1. HfWSi (112) [Pnma, no. 62]: r²SCAN work function 4.31 eV
2. Y$_2$IrGe [Amm2, no. 38], spin-orbit: if heavy: the Boltzmann equation for a metal (on r2SCAN's electron-phonon coupling, with PBEsol's spin-orbit correction) phonon-limited resistivity at 300 K in r2SCAN, with any correction for spin-orbit coupling 71.46 μΩ cm, phonon-limited resistivity at 300 K along the best direction in r2SCAN, with any correction for spin-orbit coupling 49.64 μΩ cm, ratio of the highest to the lowest resistivity by direction in r2SCAN, with any correction for spin-orbit coupling 4.02, mean free path of electrons at 300 K in r2SCAN, with any correction for spin-orbit coupling 3.6 nm, Drude lifetime of the electrons at 300 K in r2SCAN, with any correction for spin-orbit coupling 7.7 fs, resistivity at 300 K of a square wire 8 nm wide in r2SCAN, with any correction for spin-orbit coupling 66.4 μΩ cm
3. Zn$_5$Te$_4$S [I$\bar{4}$, no. 82]: r2SCAN+rVV10 formation energy -0.60 eV/atom
4. LiSi2N3 [Cmc21]: r²SCAN magnetic moment 0.00 μB/atom
5. SrO$_2$ [I4/mmm, no. 139], spin-restricted: r2SCAN+rVV10 formation energy -2.16 eV/atom [expt.: SrO2 (I4/mmm): formation enthalpy = -153.6 kcal/mol, or -2.22 eV/atom (298 K)]
6. AuAsS [Pca2$_1$, no. 29]: AMSET without the carriers' screening of phonons (r2SCAN's bands fitted to HSE06's, with spin-orbit coupling) share of polar phonons in the pure crystal's scattering of electrons at 600 K 89 %, ratio of the best axis's peak power factor with electrons at 600 K by AMSET to the worst axis's at that doping 4.9, peak power factor with electrons at 600 K by AMSET along the best axis 48.8 μW/(cm K²), conductivity with 10¹⁹ electrons per cm³ at 600 K by AMSET 136 S/cm, mobility with 10¹⁹ electrons per cm³ at 600 K by AMSET 85 cm²/(V s)
7. LiSc$_3$O$_4$ [Pm$\bar{3}$m, no. 221]: r²SCAN bulk modulus 185 GPa
8. Na2Mg(CO3)2 [R-3]: HSE calculated band gap 6.61 eV
9. ZnSb$_2$O$_6$ [P4$_2$/mnm, no. 136]: r²SCAN electronic permittivity 4.23, lowest optical vibration at Γ 107 cm⁻¹, highest vibration at Γ, with the longitudinal shift 789 cm⁻¹
10. Ni$_2$AlSi$_3$ [P$\bar{4}$m2, no. 115], spin-orbit: if heavy: r²SCAN phonon-limited resistivity at 300 K along the best direction in r2SCAN, with any correction for spin-orbit coupling 5.43 μΩ cm, ratio of the highest to the lowest resistivity by direction in r2SCAN, with any correction for spin-orbit coupling 1.02, phonon-limited resistivity at 77 K by Ziman's formula in r2SCAN, with any correction for spin-orbit coupling 0.44 μΩ cm, rise of the phonon-limited resistivity with temperature at 300 K in r2SCAN, with any correction for spin-orbit coupling 0.424 % per K, Drude lifetime of the electrons at 300 K in r2SCAN, with any correction for spin-orbit coupling 23.8 fs, plasma energy in r2SCAN, with any correction for spin-orbit coupling 6.13 eV
11. Ca$_2$ZrO$_4$ (111) [Pbam, no. 55]: r²SCAN ionization potential 5.04 eV
12. Fe8C [I4/mmm], (101) surface: r²SCAN surface energy 2.46 J/m2
13. Bi$_2$ScSe$_4$Cl [C2/m, no. 12]: r2SCAN+rVV10 volume 25.8 Å³/atom
14. Ti$_3$ZnO (111) [Pm$\bar{3}$m, no. 221]: GGA-PBEsol surface energy 2.02 J/m2
15. Nd$_2$Fe$_{12}$P$_7$ [P$\bar{6}$, no. 174], j: 1.3, double counting: fixed, bands: r2scan, kelvin: 600: r2SCAN+DMFT at 600 K with J = 1.3 eV and a fixed double counting resistivity's change with a tenth of the assumed scattering rate 0.00 %, paramagnet's power factor at 600 K by DMFT 0.3 μW/(cm K²), paramagnet's electronic thermal conductivity at 600 K by DMFT 6.8 W/(m K)
16. LaNi2In2 [P4/nmm], (112) surface, no spin: r²SCAN surface energy 1.04 J/m2